Within WC, Ni6Co3RuFe2 (space group Cm, #8) is found to have a density of states within about 0.4 eV of the Fermi level of 1.413 states/eV per atom, a spin polarisation near the Fermi level of -29.20 % and a largest spin moment on one atom of 1.923 μB.
V_Ni^× in rocksalt NiO (32-atom cell) was studied in PBEsol (remark: doubtful), where its density of states within about 0.4 eV of the Fermi level equals 0.849 states/eV per atom, its net spin moment of the cell equals 10.91 μB and its largest spin moment on one atom equals 0.739 μB.
Within vdW-DF-cx, Zr_Nb in Co4MoNb (space group F-43m, #216) (1 in 4) is found to have a density of states within about 0.4 eV of the Fermi level of 1.639 states/eV per atom, a net spin moment of the cell of 0.027 μB and a largest spin moment on one atom of 0.003 μB.
Rb substituting for K (19-fold site) in K2Ag8Te3Se3 (space group Pmm2) (1 in 4) was studied in WC, where its density of states within about 0.4 eV of the Fermi level equals 0.348 states/eV per atom.